defect chalcopyrite ZnGa2Se4, (1 0 0) slab by HSE06, with the vacuum from r2SCAN+rVV10 → HSE06 E_vac − E_VBM at the most stable surface 6.91 eV, E_vac − EC (HSE06) 4.26 eV
GaOBr [Pca21, #29], (0 1 0) slab by HSE06, with the vacuum from r2SCAN+rVV10 → HSE06 E_vac − E_VBM at the most stable surface 7.67 eV, E_vac − EC (HSE06) 4.36 eV
Tl3AsS4 [I-43m, #217], (1 0 0) slab by HSE06, with the vacuum from r2SCAN+rVV10 → HSE06 E_vac − E_VBM at the most stable surface 5.93 eV, E_vac − EC (HSE06) 3.97 eV
defect chalcopyrite MgGa2Se4, (1 0 0) slab by HSE06, with the vacuum from r2SCAN+rVV10 → HSE06 E_vac − E_VBM at the most stable surface 7.23 eV, E_vac − EC (HSE06) 4.16 eV
NaAs4O6I [P6/mmm, #191], (0001) slab by HSE06, with the vacuum from r2SCAN+rVV10 → HSE06 E_vac − E_VBM at the most stable surface 6.40 eV, E_vac − EC (HSE06) 2.79 eV
defect chalcopyrite HgAl2Se4, (1 0 0) slab by HSE06, with the vacuum from r2SCAN+rVV10 → HSE06 E_vac − E_VBM at the most stable surface 7.16 eV, E_vac − EC (HSE06) 4.71 eV
BaPbO2 [Pbcm, #57], (1 0 0) slab by HSE06, with the vacuum from r2SCAN+rVV10 → HSE06 E_vac − E_VBM at the most stable surface 5.49 eV, E_vac − EC (HSE06) 2.33 eV
HfS2Cl2 [P-1, #2], (0 0 1) slab by HSE06, with the vacuum from r2SCAN+rVV10 → HSE06 E_vac − E_VBM at the most stable surface 6.67 eV, E_vac − EC (HSE06) 4.03 eV
LuOAt [P4/nmm, #129], (0 0 1) slab by HSE06, with the vacuum from r2SCAN+rVV10 → HSE06 E_vac − E_VBM at the most stable surface 5.78 eV, E_vac − EC (HSE06) 2.43 eV
RbKCuP [Pbcm], (100) surface by HSE06, with the vacuum from r2SCAN+rVV10 → HSE06 E_vac − E_VBM at the most stable surface 1.46 eV, E_vac − EC (HSE06) -0.47 eV
Ba2Ca2Bi2O [I4/mmm, #139], (0 0 1) slab by HSE06, with the vacuum from r2SCAN+rVV10 → HSE06 E_vac − E_VBM at the most stable surface 2.91 eV, E_vac − EC (HSE06) 2.05 eV
Rb3Cu3As2 [R-3m], (0001) surface by HSE06, with the vacuum from r2SCAN+rVV10 → HSE06 E_vac − E_VBM at the most stable surface 2.39 eV, E_vac − EC (HSE06) 0.30 eV
KBiO2 [C2/c, #15], (0 1 0) slab by HSE06, with the vacuum from r2SCAN+rVV10 → HSE06 E_vac − E_VBM at the most stable surface 4.27 eV, E_vac − EC (HSE06) 1.66 eV
Li2SrSnS4 [I-42m], (100) surface by HSE06, with the vacuum from r2SCAN+rVV10 → HSE06 E_vac − E_VBM at the most stable surface 7.28 eV, E_vac − EC (HSE06) 3.63 eV
CdGa2Se2S2 [Fmm2, #42], (1 1 1) slab by HSE06, with the vacuum from r2SCAN+rVV10 → HSE06 E_vac − E_VBM at the most stable surface 6.37 eV, E_vac − EC (HSE06) 4.34 eV
Zr2N2ClF [P-3m1, #164], (0001) slab by HSE06, with the vacuum from r2SCAN+rVV10 → HSE06 E_vac − E_VBM at the most stable surface 7.33 eV, E_vac − EC (HSE06) 4.34 eV